r2SCANh run on Ba2S2O7 (space group Pm, No. 6) finished: ΔHf = -2.45 eV atom⁻¹
DFT (PBE) run on L10 MnNi (space group P4/mmm) finished: maximum local magnetic moment = 3.08 μB, net magnetization = 0.00 T, absolute value of the spin polarization at EF = 0.0 %, lowest energy among non-FM spin configurations, referenced to FM = -281 meV per magnetic atom
r2SCAN meta-GGA run on ScFe4Al8 (space group I4/mmm, No. 139) finished: total magnetic moment per atom = 0.51 μB/atom
r2SCAN meta-GGA run on Tl4(OCN)Cl3 (space group R3m, No. 160) finished: ΔHf = -0.88 eV atom⁻¹